Computed values

## ZnInGaO₄ (indium gallium zinc oxide) (R3m, rhombohedral), Mg interstitial (Mgᵢ), ordered host, defect in charge state +2
DFT-PBEsol results
magnesium–zinc distance for the 3 closest zinc neighbors: 2.43 Å
stretching force constant between magnesium and each of its 3 nearest zinc atoms: 5.6 eV/Å²